Simulation summary

Within rev-vdW-DF2, Nb-site Ta in trigonal Mg3Nb6O11 (space group P-3m1, No. 164) (1 in 12) (remark: doubtful: it includes the strain energy of another functional's geometry) is found to have an energy of substitution of -0.26 eV. Within HSE06, rhombohedral ordered GaP0.5As0.5 (space group R-3m, No. 166) (remark: doubtful: it includes the strain energy of another functional's geometry) is found to have an enthalpy of formation of -0.32 eV/atom. Within rev-vdW-DF2, a sheet of YZnPS (space group R-3m) (1 layer) is found to have an IP of 6.45 eV. Within r²SCAN+rVV10, Pb-site In (site 2 of 2) in monoclinic Cs3RbCd2Pb2 (space group Pm, No. 6) (1 in 8) is found to have a computed maximum gap around the Fermi energy of 0.256 eV and a computed electronic gap between occupied and empty levels of 0.256 eV.